Calculated properties

compound	symmetry	system	functional	remark	result
C15 NbCr2	-	-1% uniaxial strain along [110]	PBEsol+DMFT	-	largest long-lived d-shell local moment in the paramagnetic state 0.240 μB; max. d-shell μ_inst 2.003 μB; quasi-particle mass in units of the bare band mass 1.258
cubic Fe13Ge3	Pm-3m	+1.5% biaxial strain in the (001) plane	r2SCAN meta-GGA	doubtful	elastic strain energy -0.020 meV atom⁻¹; half-trace of the in-plane stress tensor (compression negative) 0.481 GPa